Calculated properties

Task: estimate the PET-OMat-S (machine-learned potential) result for PtNiRu2 (C2/m).
Answer: polycrystalline shear modulus in the Voigt-Reuss-Hill approximation 122.0 GPa, VRH Young's modulus 316.8 GPa, ν_VRH 0.298, isotropic aggregate V_P 5.512 km/s, v_t (polycrystal) 2.957 km/s and Debye temperature Θ_D from the average sound velocity 412.2 K

Task: estimate the MACE-MPA-0+D3(BJ) (machine-learned potential) result for ordered Mg0.5Zn0.5Se (R3m).
Answer: polycrystalline shear modulus in the Voigt-Reuss-Hill approximation 20.39 GPa, VRH Young's modulus 54.60 GPa, elastic constant C11 90.77 GPa, elastic constant C12 43.21 GPa, elastic constant C13 35.40 GPa and elastic constant C33 97.96 GPa

Task: estimate the PET-MAD-S 1.6 (machine-learned potential) result for ordered SnSSe0.25Te0.75 (R3m).
Answer: polycrystalline shear modulus in the Voigt-Reuss-Hill approximation 16.49 GPa, VRH Young's modulus 43.19 GPa, elastic constant C11 61.98 GPa, elastic constant C12 30.60 GPa, elastic constant C13 23.64 GPa and elastic constant C33 60.88 GPa

Task: estimate the r2SCAN result for Pb3SnTe4 (Cmmm).
Answer: polycrystalline shear modulus in the Voigt-Reuss-Hill approximation 27.23 GPa, VRH Young's modulus 67.31 GPa, ν_VRH 0.236, isotropic aggregate V_P 3.224 km/s and v_t (polycrystal) 1.896 km/s

Task: estimate the PET-OMat-S (machine-learned potential) result for WMo2CrN4 (P3m1).
Answer: polycrystalline shear modulus in the Voigt-Reuss-Hill approximation 182.0 GPa, VRH Young's modulus 452.9 GPa, elastic constant C11 501.3 GPa, elastic constant C12 178.1 GPa, elastic constant C13 155.1 GPa and elastic constant C33 699.1 GPa

Q: What does PET-OMat-S (machine-learned potential) give for ThInTe (P4/nmm) (constrained to the ThBiTe lattice)?
A: The polycrystalline shear modulus in the Voigt-Reuss-Hill approximation is 23.21 GPa, the VRH Young's modulus is 60.39 GPa, the elastic constant C11 is 76.26 GPa, the elastic constant C12 is 43.85 GPa, the elastic constant C13 is 38.50 GPa and the elastic constant C33 is 64.13 GPa.

Q: What does r2SCAN give for cubic perovskite ScLaO3 (Pm-3m) (constrained to the ScInO3 lattice)?
A: The polycrystalline shear modulus in the Voigt-Reuss-Hill approximation is 104.0 GPa, the VRH Young's modulus is 264.0 GPa, the elastic constant C11 is 388.8 GPa, the elastic constant C12 is 92.60 GPa and the elastic constant C44 is 81.75 GPa.

Q: What does EAM (force field) give for TiTaCo3Al3 (P-4m2)?
A: The polycrystalline shear modulus in the Voigt-Reuss-Hill approximation is 38.09 GPa, the VRH Young's modulus is 105.0 GPa, the elastic constant C11 is 159.7 GPa, the elastic constant C12 is 138.2 GPa, the elastic constant C13 is 134.0 GPa and the elastic constant C33 is 169.2 GPa.

Q: What does PET-OMat-S (machine-learned potential) give for HfWN2 (P3m1)?
A: The polycrystalline shear modulus in the Voigt-Reuss-Hill approximation is 34.92 GPa, the VRH Young's modulus is 99.20 GPa, the elastic constant C11 is 228.4 GPa, the elastic constant C12 is 159.3 GPa, the elastic constant C13 is 199.8 GPa and the elastic constant C33 is 416.0 GPa.

Task: estimate the PET-MAD-S 1.6 (machine-learned potential) result for SrMg2In (P4/mmm) (remark: doubtful: it relaxed to a cell whose proportions differ from the given one's by over 8%).
Answer: polycrystalline shear modulus in the Voigt-Reuss-Hill approximation 15.19 GPa, VRH Young's modulus 39.03 GPa, elastic constant C11 42.66 GPa, elastic constant C12 19.21 GPa, elastic constant C13 26.38 GPa and elastic constant C33 44.31 GPa

Task: estimate the PET-OMAD-S (machine-learned potential) result for NbSiC2 (P3m1) (38% unlike-species pairs, P3m1 ordering).
Answer: polycrystalline shear modulus in the Voigt-Reuss-Hill approximation 68.33 GPa, VRH Young's modulus 183.5 GPa, highest Gamma-point phonon wavenumber of the calculated cell 777.0 1/cm, total energy with respect to the P63mc-ordered phase -28.10 meV atom⁻¹, ν_VRH 0.343 and isotropic aggregate V_P 7.609 km/s

Q: What does PET-MAD-S 1.6 (machine-learned potential) give for ordered Sn0.5Ge0.25Si0.25 (P-4m2)?
A: The polycrystalline shear modulus in the Voigt-Reuss-Hill approximation is 24.38 GPa, the VRH Young's modulus is 63.58 GPa, the elastic constant C11 is 91.44 GPa, the elastic constant C12 is 28.10 GPa, the elastic constant C13 is 43.14 GPa and the elastic constant C33 is 74.99 GPa.

Q: What does PBEsol give for MnZn (Pm-3m) (remark: doubtful)?
A: The polycrystalline shear modulus in the Voigt-Reuss-Hill approximation is 52.67 GPa, the VRH Young's modulus is 140.7 GPa, the elastic constant C11 is 158.3 GPa and the ν_VRH is 0.336.

Experimentally, S (Fddd) has a Young's modulus of 19.5 GPa. Experimentally, S (orthorhombic, Fddd) has a shear modulus of 5.3 GPa (single crystal, 298 K, isotropic aggregate value).
Q: What does PBE give for S (P3_121) (remark: doubtful: it relaxed to a cell whose proportions differ from the given one's by over 8%)?
A: The polycrystalline shear modulus in the Voigt-Reuss-Hill approximation is 3.90 GPa, the VRH Young's modulus is 9.78 GPa, the elastic constant C11 is 2.33 GPa, the elastic constant C12 is 0.87 GPa and the elastic constant C13 is 1.39 GPa.

Q: What does SevenNet-0 (machine-learned potential) give for RbAg2I3 (Cmcm)?
A: The polycrystalline shear modulus in the Voigt-Reuss-Hill approximation is 3.24 GPa, the VRH Young's modulus is 8.61 GPa, the ν_VRH is 0.329, the isotropic aggregate V_P is 1.672 km/s, the v_t (polycrystal) is 0.844 km/s and the Debye temperature Θ_D from the average sound velocity is 81.40 K.

Task: estimate the PBE result for BiSb (Fm-3m).
Answer: polycrystalline shear modulus in the Voigt-Reuss-Hill approximation 26.72 GPa, VRH Young's modulus 68.32 GPa and relative total energy (P21/m phase taken as zero) 31.23 meV atom⁻¹

Q: What does PET-MAD-S 1.6 (machine-learned potential) give for W2MoS9 (Cmmm)?
A: The polycrystalline shear modulus in the Voigt-Reuss-Hill approximation is 37.72 GPa, the VRH Young's modulus is 97.55 GPa, the ν_VRH is 0.293, the isotropic aggregate V_P is 5.812 km/s, the v_t (polycrystal) is 3.145 km/s and the Debye temperature Θ_D from the average sound velocity is 347.1 K.

Q: What does PBE give for Cd2HgSTe2 (P3m1)?
A: The polycrystalline shear modulus in the Voigt-Reuss-Hill approximation is 13.03 GPa, the VRH Young's modulus is 35.08 GPa, the elastic constant C11 is 58.55 GPa, the elastic constant C12 is 29.15 GPa, the elastic constant C13 is 25.40 GPa and the elastic constant C33 is 65.20 GPa.

Task: estimate the PET-MAD-S 1.6 (machine-learned potential) result for Mg2ZnS2Se (Cm).
Answer: polycrystalline shear modulus in the Voigt-Reuss-Hill approximation 23.50 GPa, VRH Young's modulus 62.29 GPa, ν_VRH 0.325, isotropic aggregate V_P 5.382 km/s, v_t (polycrystal) 2.738 km/s and Debye temperature Θ_D from the average sound velocity 322.6 K

Q: What does SevenNet-l3i5 (machine-learned potential) give for Bi2CTe (Cm)?
A: The polycrystalline shear modulus in the Voigt-Reuss-Hill approximation is 23.12 GPa, the VRH Young's modulus is 59.91 GPa, the ν_VRH is 0.295, the isotropic aggregate V_P is 2.931 km/s, the v_t (polycrystal) is 1.579 km/s and the Debye temperature Θ_D from the average sound velocity is 179.6 K.

Q: What does PET-OMat-S (machine-learned potential) give for Pd2Si (I4/mmm) (remark: doubtful)?
A: The polycrystalline shear modulus in the Voigt-Reuss-Hill approximation is 34.63 GPa, the VRH Young's modulus is 96.76 GPa, the elastic constant C11 is 204.0 GPa, the elastic constant C12 is 125.6 GPa, the elastic constant C13 is 138.4 GPa and the elastic constant C33 is 195.6 GPa.

Task: estimate the SevenNet-l3i5 (machine-learned potential) result for YSi2NbO8 (I-4).
Answer: polycrystalline shear modulus in the Voigt-Reuss-Hill approximation 75.72 GPa, VRH Young's modulus 202.7 GPa, elastic constant C11 352.1 GPa, elastic constant C12 172.6 GPa, elastic constant C13 144.9 GPa and elastic constant C33 275.1 GPa

Task: estimate the MACE-MPA-0 (machine-learned potential) result for MnPtNi (P3m1) (remark: not the ground state).
Answer: polycrystalline shear modulus in the Voigt-Reuss-Hill approximation 64.54 GPa, VRH Young's modulus 169.5 GPa, elastic constant C11 227.4 GPa, elastic constant C12 100.5 GPa, elastic constant C13 108.5 GPa and elastic constant C33 276.9 GPa

Task: estimate the MACE-MPA-0 (machine-learned potential) result for Ni9In3C (P4/mmm).
Answer: polycrystalline shear modulus in the Voigt-Reuss-Hill approximation 67.94 GPa, VRH Young's modulus 178.0 GPa, elastic constant C11 247.7 GPa, elastic constant C12 112.5 GPa, elastic constant C13 122.0 GPa and elastic constant C33 199.9 GPa

When Se (P3221) is measured, the shear modulus is 6.6 GPa (trigonal gray, polycrystal), the Young's modulus is 24 GPa, the C11 is 18.7 GPa (hexagonal, single crystal, 300 K), the C12 is 7.3 GPa (trigonal, single crystal, 298 K) and the C13 is 26.2 GPa (hexagonal, single crystal, 300 K).
Task: estimate the r2SCAN result for trigonal Se (P3_221) (remark: doubtful: it relaxed to a cell whose proportions differ from the given one's by over 8%).
Answer: polycrystalline shear modulus in the Voigt-Reuss-Hill approximation 7.77 GPa, VRH Young's modulus 19.73 GPa, elastic constant C11 13.54 GPa, elastic constant C12 5.43 GPa and elastic constant C13 13.84 GPa

Task: estimate the SevenNet-0 (machine-learned potential) result for In6NP5 (C222).
Answer: polycrystalline shear modulus in the Voigt-Reuss-Hill approximation 22.94 GPa, VRH Young's modulus 60.80 GPa, ν_VRH 0.325, Vickers hardness predicted by an empirical model 3.464 GPa, isotropic aggregate V_P 4.261 km/s and v_t (polycrystal) 2.169 km/s

Q: What does PET-OMat-S (machine-learned potential) give for CoNiGeSi (P2_1)?
A: The polycrystalline shear modulus in the Voigt-Reuss-Hill approximation is 65.13 GPa and the VRH Young's modulus is 173.2 GPa.

Task: estimate the MACE-MPA-0 (machine-learned potential) result for YInN2 (P4/mmm).
Answer: polycrystalline shear modulus in the Voigt-Reuss-Hill approximation 91.48 GPa, VRH Young's modulus 227.6 GPa, elastic constant C11 304.4 GPa, elastic constant C12 67.97 GPa, elastic constant C13 88.39 GPa and elastic constant C33 240.1 GPa

Task: estimate the PBE result for Si3P4 (P6_3/m) (remark: doubtful).
Answer: polycrystalline shear modulus in the Voigt-Reuss-Hill approximation 28.87 GPa, VRH Young's modulus 76.87 GPa, elastic constant C11 110.8 GPa, elastic constant C12 64.53 GPa, elastic constant C13 47.75 GPa and elastic constant C33 142.5 GPa

Task: estimate the PET-OMat-S (machine-learned potential) result for GeFe2O4 (I-42m) (remark: not the ground state; doubtful: it relaxed to a cell whose proportions differ from the given one's by over 8%).
Answer: polycrystalline shear modulus in the Voigt-Reuss-Hill approximation 24.37 GPa, VRH Young's modulus 66.08 GPa, elastic constant C11 143.6 GPa, elastic constant C12 90.42 GPa, elastic constant C13 68.07 GPa and elastic constant C33 63.68 GPa

Task: estimate the MACE-MPA-0 (machine-learned potential) result for Pd2CoNi (P3m1).
Answer: polycrystalline shear modulus in the Voigt-Reuss-Hill approximation 60.70 GPa, VRH Young's modulus 162.2 GPa, elastic constant C11 262.9 GPa, elastic constant C12 143.9 GPa, elastic constant C13 101.0 GPa and elastic constant C33 269.2 GPa

Q: What does PET-OMat-S (machine-learned potential) give for ZrTi2PtSi4 (Pm)?
A: The polycrystalline shear modulus in the Voigt-Reuss-Hill approximation is 52.28 GPa and the VRH Young's modulus is 136.9 GPa.